| Compound | Symmetry | System | Method | Remark | Result | experiment |
|---|---|---|---|---|---|---|
| AlMg2Pd | P6_3/mmc | (0001) face, 4.3 Å film | DFT-r2SCAN | - | density of states within about 0.2 eV of the Fermi level 0.263 states/eV per atom | - |
| ordered Hf0.25Ti0.75Si | Pmc2_1 | V_Si (q = 0) defect (next to 2 Hf, 2 Si and 5 Ti), 32-atom cell, from the pure elements | DFT-r2SCAN | - | formation energy 2.80 eV | - |
| Al2GeLa8 | C2/m | - | DFT-r2SCAN | - | lattice constant a 19.18 Å; lattice constant b 5.369 Å; lattice constant c 6.995 Å; density 5.979 g/cm³; mean distance to the nearest neighbour 3.185 Å; β of the conventional cell 107.3 ° | - |
| LaSc2Ga4 | Immm | (100) surface, 10.2 Å film | vdW-DF2 | - | work function 4.04 eV | - |
| Cr3Rh4 | I4/mmm | (100) surface, 5.3 Å film | PET-OMat-S (machine-learned potential) | doubtful: the cells may differ in a second way, such as a distortion that only some of them made, so their differences needn't come from the stated change | surface energy 2.40 J/m2 | - |
| GeTe2Y3 | P-3m1 | (11-20) face, 8.5 Å film | DFT-HSE06 | - | calculated band gap 0.00 eV | - |
| NaCl-type indium phosphide | - | Te_In defect, 1 in 27 | DFT-HSE06 | doubtful | density of states within about 0.4 eV of the Fermi level 0.316 states/eV per atom | - |
| Ba2PdSn6 | P-3m1 | (10-10) face, 11.9 Å film | r2SCAN+SOC | - | work function 2.93 eV | - |
| InLaPdPt | R3m | (11-20) face, 4.6 Å film | DFT-HSE06 | - | work function 3.77 eV | - |
| Ba2HfS2Se2 | I4/mmm | (001) face, 16.2 Å film | TASK | - | ionization energy 4.76 eV | - |
| Pd7Pt2 | P-62m | (10-10) face, 6.6 Å film | DFT-HSE06 | - | density of states within about 0.2 eV of the Fermi level 1.166 states/eV per atom | - |
| cesium borohydride (CsBH4) | F-43m | (001) face, 3.6 Å film | GW (G₀W₀@r2SCAN) | doubtful | calculated smallest direct gap 8.983 eV | - |
| Ba2Zn3In4Sn | P-4m2 | - | rev-vdW-DF2 | - | density of states within about 0.4 eV of the Fermi level 0.388 states/eV per atom | - |
| Mo3VS3Se5 | P3m1 | Al substituting for Mo (site 1 of 3), 1 in 9 | DFT-HSE06 | - | density of states within about 0.4 eV of the Fermi level 0.126 states/eV per atom; spin polarisation near the Fermi level 6.78 %; net spin moment of the cell 6.107 μB; largest spin moment on one atom 1.202 μB | - |
| MgZn2Se2Te | Cm | (010) surface, 6.2 Å film | DFT-PBEsol | - | electron affinity 3.60 eV | - |
| zirconium germanate (ZrGeO4) | I4_1/amd | - | MACE-MPA-0+D3(BJ) (machine-learned potential) | - | shear modulus (Hill average) 79.38 GPa; Young's modulus (Hill average) 210.2 GPa; elastic constant C11 344.2 GPa; elastic constant C12 74.61 GPa; elastic constant C13 141.6 GPa; elastic constant C33 418.0 GPa | - |
| high-pressure clinoenstatite (magnesium metasilicate) | C2/c | - | DD-RSH-CAM | - | calculated widest gap near the Fermi level 9.131 eV; calculated gap between filled and empty levels 9.131 eV | MgSiO3 (enstatite, Pbca): band gap = 8.8 eV (300 K, normal-incidence specular reflectance) |
| Ta3VPt4 | Fmm2 | - | r2SCAN+D3(BJ) | - | net magnetic moment 0.11 μB/atom | - |
| MgCd3Te4 | P-43m | - | HLE17 | - | hole mass (harmonic mean over directions) 0.345 m_e | - |
| VNi2Zn | P4/mmm | (110) surface, 5.4 Å film | mBEEF | - | calculated band gap 0.00 eV | - |
| As2La8NPS3 | C2/m | - | DFT-PBEsol | - | volume 27.0 Å³/atom | - |
| GeO5Sb2 | Cmc2_1 | - | DFT-PBEsol | - | mean electron effective mass 0.56 m_e | - |
| Cd2P4Sr3 | C2/m | (010) face, 8.6 Å film | PET-OMat-S+D3(BJ) (machine-learned potential) | - | surface energy 0.98 J/m2 | - |
| Be2S3Se2Zn3 | R3m | V_S (q = 0) defect (next to 3 Be and 1 Zn), 40-atom cell, from the pure elements | DFT-HSE06 | doubtful: it includes the strain energy of another functional's geometry | formation energy 4.60 eV | - |